r²SCAN predicts that Zr₃CaK₂O₈ (R3m, #160) has an electrons per atom (filled shells, K 3p) of 6.0, a band centre from the valence band top (filled shells, K 3p) of -11.60 eV, an electrons per atom (filled shells, Zr 4d) of 1.8, a band centre from the valence band top (filled shells, Zr 4d) of -2.42 eV, an electrons per atom (filled shells, O 2p) of 5.0 and a band centre from the valence band top (filled shells, O 2p) of -1.41 eV.
r²SCAN gives Cu₆Pt₂Mn (C2/m, #12) an electrons per atom (filled shells, Mn 3d) of 5.5, a band centre from the Fermi level (filled shells, Mn 3d) of -3.11 eV, an electrons per atom (filled shells, Pt 5d) of 9.2, a band centre from the Fermi level (filled shells, Pt 5d) of -3.49 eV, an electrons per atom (filled shells, Cu 3d) of 9.8 and a band centre from the Fermi level (filled shells, Cu 3d) of -2.85 eV.
r²SCAN predicts that Y₂FrF₇ (Cmmm, #65) has an electrons per atom (filled shells, Y 4d) of 0.9, a band centre from the valence band top (filled shells, Y 4d) of -2.16 eV, an electrons per atom (filled shells, F 2p) of 5.6 and a band centre from the valence band top (filled shells, F 2p) of -1.40 eV.
r²SCAN+rVV10 gives C₉H₄N₃OSTl (P2₁/c, #14) an electrons per atom (filled shells, Tl 6s) of 1.9, a band centre from the valence band top (filled shells, Tl 6s) of -3.12 eV, an electrons per atom (filled shells, Tl 6p) of 0.5, a band centre from the valence band top (filled shells, Tl 6p) of -3.57 eV, an electrons per atom (filled shells, C 2p) of 2.6 and a band centre from the valence band top (filled shells, C 2p) of -5.24 eV.
r²SCAN+U predicts that NiKCs₂F₆ (I4/mmm, #139) has an electrons per atom (filled shells, F 2p) of 5.7 and a band centre from the valence band top (filled shells, F 2p) of -2.34 eV.
r²SCAN gives GaIr₂La₂ (Immm, #71) an electrons per atom (filled shells, La 5d) of 2.1, a band centre from the Fermi level (filled shells, La 5d) of -2.65 eV, an electrons per atom (filled shells, La 4f) of 0.2, a band centre from the Fermi level (filled shells, La 4f) of -1.99 eV, an electrons per atom (filled shells, Ir 5d) of 8.0 and a band centre from the Fermi level (filled shells, Ir 5d) of -2.54 eV.
r²SCAN predicts that Ti2Pd2Ag2InAl (P-4m2) has an electrons per atom (filled shells, Ti 3d) of 2.8, a band centre from the Fermi level (filled shells, Ti 3d) of -1.80 eV, an electrons per atom (filled shells, Pd 4d) of 9.3, a band centre from the Fermi level (filled shells, Pd 4d) of -3.61 eV, an electrons per atom (filled shells, Ag 4d) of 9.7 and a band centre from the Fermi level (filled shells, Ag 4d) of -5.71 eV.
r²SCAN+U predicts that Sr₂ZnNi₂P₄O₁₆ (P1, #1) has an electrons per atom (filled shells, Zn 3d) of 9.9, a band centre from the valence band top (filled shells, Zn 3d) of -4.43 eV, an electrons per atom (filled shells, Ni 3d) of 8.1, a band centre from the valence band top (filled shells, Ni 3d) of -3.15 eV, an electrons per atom (filled shells, P 3p) of 1.0 and a band centre from the valence band top (filled shells, P 3p) of -5.14 eV.
r²SCAN gives Sr(OH)Br (C2/m) an electrons per atom (filled shells, O 2p) of 5.2, a band centre from the valence band top (filled shells, O 2p) of -1.60 eV, an electrons per atom (filled shells, H 1s) of 0.3, a band centre from the valence band top (filled shells, H 1s) of -4.39 eV, an electrons per atom (filled shells, Br 4p) of 5.8 and a band centre from the valence band top (filled shells, Br 4p) of -0.93 eV.
r²SCAN gives IrNi₃Mg₂ (R3̄m, #166) an electrons per atom (filled shells, Ni 3d) of 8.9, a band centre from the Fermi level (filled shells, Ni 3d) of -1.96 eV, an electrons per atom (filled shells, Ir 5d) of 8.4 and a band centre from the Fermi level (filled shells, Ir 5d) of -3.03 eV.
r²SCAN+U predicts that CoMgSi₂O₆ (C2/c, #15) has an electrons per atom (filled shells, Co 3d) of 7.2, a band centre from the valence band top (filled shells, Co 3d) of -2.33 eV, an electrons per atom (filled shells, Si 3p) of 0.9, a band centre from the valence band top (filled shells, Si 3p) of -5.60 eV, an electrons per atom (filled shells, O 2p) of 5.2 and a band centre from the valence band top (filled shells, O 2p) of -3.86 eV.
r²SCAN+U predicts that Mn₅P₆O₂₂ (P2₁/c, #14) has an electrons per atom (filled shells, Mn 3d) of 4.9, a band centre from the Fermi level (filled shells, Mn 3d) of -4.12 eV, an electrons per atom (filled shells, P 3p) of 1.1, a band centre from the Fermi level (filled shells, P 3p) of -6.78 eV, an electrons per atom (filled shells, O 2p) of 5.0 and a band centre from the Fermi level (filled shells, O 2p) of -4.59 eV.